Within GGA-PBE, HfO4Sn in No. 109 is found to have a lowest optical-branch frequency at the BZ center (negative for an imaginary mode) of 73.27 cm⁻¹, a mean electronic dielectric constant ε_∞ of 4.601, a zero-frequency electronic refractive index (directional average) of 2.145 and a signed birefringence (n_ε − n_ω) of 0.124.

Al2Cu in P-3m1 was studied in GGA-PBE, where its lowest optical-branch frequency at the BZ center (negative for an imaginary mode) equals 158.2 cm⁻¹.

Within GGA-PBE, C15 ScAl2 in Fd-3m (at 5 GPa) is found to have a lowest optical-branch frequency at the BZ center (negative for an imaginary mode) of 163.7 cm⁻¹.

hcp Li in P63/mmc (-2% uniaxial strain along [11-20]) was studied in optB88-vdW, where its lowest optical-branch frequency at the BZ center (negative for an imaginary mode) equals 131.2 cm⁻¹.

Within GGA-PBE, a sheet of WMoS2Se2 (+3.2% uniaxial strain along a shortest lattice vector, other dimensions held) is found to have a lowest optical-branch frequency at the BZ center (negative for an imaginary mode) of 111.7 cm⁻¹.

Within GGA-PBEsol, AlGaInSb3 in No. 44 (-1% biaxial strain in the (100) plane) is found to have a lowest optical-branch frequency at the BZ center (negative for an imaginary mode) of 38.89 cm⁻¹.

Ga2O3 in No. 160 (on the lattice of Al2O3) was studied in GGA-PBE, where its lowest optical-branch frequency at the BZ center (negative for an imaginary mode) equals 129.3 cm⁻¹.

Within MACE-MPA-0 (machine-learned potential), CNNi8 in No. 123 is found to have a lowest optical-branch frequency at the BZ center (negative for an imaginary mode) of 68.89 cm⁻¹.

Within AM05, chalcopyrite As2CdSi is found to have a lowest optical-branch frequency at the BZ center (negative for an imaginary mode) of 47.23 cm⁻¹.

Within SevenNet-0 (machine-learned potential), GaInNSb in No. 25 (remark: doubtful: it relaxed to a cell whose proportions differ from the given one's by over 8%) is found to have a lowest optical-branch frequency at the BZ center (negative for an imaginary mode) of 42.68 cm⁻¹.

Within GGA-PBEsol, ClIn2Sb in No. 31 (+1% uniaxial strain along [010]) is found to have a lowest optical-branch frequency at the BZ center (negative for an imaginary mode) of 10.32 cm⁻¹.

Within PET-OMat-S (machine-learned potential), Si2CSn in Pmm2 is found to have a lowest optical-branch frequency at the BZ center (negative for an imaginary mode) of 137.0 cm⁻¹.

Within r²SCAN, WC-type NNb in No. 187 is found to have a lowest optical-branch frequency at the BZ center (negative for an imaginary mode) of 519.3 cm⁻¹.

C3HfTa2 in No. 71 was studied in LDA, where its lowest optical-branch frequency at the BZ center (negative for an imaginary mode) equals 133.7 cm⁻¹.

Within PET-OMat-S (machine-learned potential), CdMg2Te4Zn in No. 6 is found to have a lowest optical-branch frequency at the BZ center (negative for an imaginary mode) of 31.47 cm⁻¹.

Ni7Si8Zr in No. 65 was studied in PET-OMat-S (machine-learned potential), where its lowest optical-branch frequency at the BZ center (negative for an imaginary mode) equals -106.5 cm⁻¹.